The (111) facet of L12 AuCu3 (#221) (film 12.9 angstroms in thickness) was studied in DFT-PBE, where its electronic DOS in a window of about ±0.2 eV centered on the Fermi energy equals 0.271 states/eV per atom.
CdCuSeSO8 (Cm) was studied in MACE-MPA-0 (machine-learned potential) (remark: doubtful: the cell and its end members may not have kept one structure), where its enthalpy of mixing ΔH_mix from the Amm2 end members Cd2SeSO8 and Cu2SeSO8 equals 2.036 meV atom⁻¹.
A sheet of Pt3SSe5 (Cm) (2 layers) was studied in PBE+D3(BJ) (remark: doubtful), where its E_vac − E_VBM equals 4.75 eV.
Nb_W in WMoS4 (#187) (substitution level 1/4) was studied in r2SCAN+D3(BJ), where its substitution energy equals -0.86 eV.